According to rev-vdW-DF2, NbRe2S4Se2 (P3m1) has a ΔH$_f$ of -0.5 eV per atom.
According to HSE, Ag$_2$CoCu$_3$Sn$_6$ (P3m1) (remark: doubtful: it includes the strain energy of another functional's geometry) has a ΔH$_f$ of 0.1 eV per atom.
According to r²SCAN, BiF$_9$Ni$_2$ (P321) has a ΔH$_f$ of -2.1 eV per atom.
According to SevenNet-l3i5 (machine-learned potential), N$_5$Nb$_2$V$_3$ (P$\bar{6}$m2) has a ΔH$_f$ of -0.9 eV per atom.